First-principles data

reaction ScCp2Cl(g) + 2 [AlI3]2(g) + 7 H2(g) → Al3Sc(s) + AlCl(g) + 2 CpH(g) + 12 HI(g) | rev-vdW-DF2 (remark: this method missed its lab check, putting depositions too far uphill) | ZPE-uncorrected reaction energy (electronic energies only) 15.70 eV | Gibbs free energy change at 200 °C for gaseous reactants and products each at 1 bar 11.58 eV | Gibbs free energy change at 300 °C for gaseous reactants and products each at 1 bar 10.80 eV | Gibbs free energy change at 400 °C for gaseous reactants and products each at 1 bar 10.05 eV